DFT results

At the DFT-HSE06 level, the Sn-Cr pair (Sn_Si–Cr_i) in silicon (charge +1, spin 5/2, about C2v symmetry, nucleus: Si with 4 Si at 2.34 to 2.36 Å, 4.54 Å from the atom with the most spin, mean of 4 alike) (remark: the isotropic part lacks core polarization) shows a ²⁹Si principal hyperfine coupling constant (smallest in magnitude) of -2.24 MHz, a middle principal silicon-29 HFC value by magnitude of -2.38 MHz and a ²⁹Si HF tensor principal value Aii (largest in magnitude) of -2.94 MHz.
According to DFT-HSE06, a Pt dopant on a Si site in beta-silicon carbide (3C polytype, charge -1, spin 3/2, about Td symmetry, nucleus: Si with 4 C at 1.87 to 1.89 Å, 6.17 Å from the atom with the most spin, mean of 12 alike) (remark: the isotropic part lacks core polarization) has a ²⁹Si principal hyperfine coupling constant (smallest in magnitude) of -0.31 MHz, a middle principal silicon-29 HFC value by magnitude of -0.35 MHz and a ²⁹Si HF tensor principal value Aii (largest in magnitude) of -1.08 MHz.